Simulation summary

DFT-r2SCAN predicts that the (021) surface of Ba2Pd3 (space group Cmce) has a work function φ of 1.9 eV.
a photodiode's simulation (drift-diffusion, with G0W0's gap and AMSET on r2SCAN's bands) predicts that Zn3TeSe2 (space group Cc) (wavelength: 580, thickness: 500, diameter: 5, bias: 0, gap: G0W0, bands: semilocal) (remark: for evenly absorbed light, since the calculation absorbs none) has a photodetector bandwidth of 20.82 GHz and a saturation photocurrent density of 5224.4 A/cm².